Calculated properties

Calculations on an O atom (neighbours Ga at 1.83 Å (which has 5 O), In at 2.03 Å (5 O), In at 2.14 Å (5 O)) in amorphous In-Ga oxide (In:Ga = 2:1) (defect-free, quenched sample 4, 1 eV broadening, energy scale calibrated to ZnO's measured peak) with r2SCAN with half a core hole (remark: such values missed their lab check; a learned potential made the glass) yield a photon energy at which the O K-edge absorption cross section first reaches 0.25 Mb of 531.94 eV, an O K-edge XAS intensity-weighted average energy (IWAE, 528–548 eV) of 538.95 eV, a photon energy of the 1st of 4 absorption maxima at the oxygen K edge of 534.3 eV, an O K-edge XAS peak position (peak 2 of 4) of 537.5 eV, an O K-edge XANES peak position (peak 3 of 4) of 540.5 eV and an O K-edge XANES peak energy (peak 4 of 4) of 546.7 eV. Calculations on an O atom (of a hydroxyl; neighbours Ga at 1.89 Å (which has 5 O), In at 2.27 Å (6 O), Ga at 2.31 Å (5 O); H at 1.002 Å; 1.0 Å from the defect) at interstitial H (charge +1; as a hydroxyl; nearest metals Ga at 2.5 Å, Ga at 2.6 Å, Ga at 2.7 Å, In at 2.8 Å and Zn at 2.8 Å) in amorphous InGaZnO4 (cooled at 270 K/ps) (1 eV broadening, energy scale calibrated to ZnO's measured peak) with r2SCAN with half a core hole (remark: such values missed their lab check; a learned potential made the glass) yield a photon energy at which the O K-edge absorption cross section first reaches 0.25 Mb of 533.97 eV, an O K-edge XAS intensity-weighted average energy (IWAE, 528–548 eV) of 540.25 eV, a photon energy of the 1st of 2 absorption maxima at the oxygen K edge of 538.8 eV and an O K-edge XAS peak position (peak 2 of 2) of 540.8 eV. With r2SCAN with half a core hole, we obtain for an O atom (neighbours Ga at 1.95 Å (which has 5 O), Zn at 2.11 Å (3 O), In at 2.34 Å (5 O), In at 2.36 Å (6 O), In at 2.46 Å (5 O); 2.1 Å from the defect) at an O vacancy (charge 0; the missing O was bonded to 2 In and 1 Zn; nearest metals Zn at 1.3 Å, In at 2.1 Å, In at 2.2 Å, Ga at 2.9 Å and Ga at 3.0 Å) in amorphous InGaZnO_x (In/Ga/Zn molar ratio 2/1/3) (convolved with a 1 eV broadening function, energies calibrated on the observed peak of ZnO) (remark: such values missed their lab check; a learned potential made the glass) a photon energy at which the O K-edge absorption cross section first reaches 0.25 Mb of 531.24 eV, an O K-edge XAS intensity-weighted average energy (IWAE, 528–548 eV) of 538.57 eV, a photon energy of the 1st of 4 absorption maxima at the oxygen K edge of 532.8 eV, an O K-edge XAS peak position (peak 2 of 4) of 534.6 eV, an O K-edge XANES peak position (peak 3 of 4) of 537.8 eV and an O K-edge XANES peak energy (peak 4 of 4) of 545.7 eV. Calculations on an O atom (neighbours In at 2.13 Å (which has 5 O), In at 2.14 Å (5 O), In at 2.14 Å (5 O), In at 2.38 Å (6 O)) in amorphous indium-zinc oxide (2:1 In:Zn) (no defects, quench no. 7, restructured to lower energy, spectral broadening 1 eV, energy calibration based on the experimental peak position of ZnO) with LAK with a full core hole on r2SCAN geometries (remark: such values missed their lab check; a learned potential made the glass) yield a photon energy at which the O K-edge absorption cross section first reaches 0.25 Mb of 531.68 eV, an O K-edge XAS intensity-weighted average energy (IWAE, 528–548 eV) of 538.23 eV, a photon energy of the 1st of 4 absorption maxima at the oxygen K edge of 533.4 eV, an O K-edge XAS peak position (peak 2 of 4) of 535.6 eV, an O K-edge XANES peak position (peak 3 of 4) of 537.6 eV and an O K-edge XANES peak energy (peak 4 of 4) of 545.3 eV.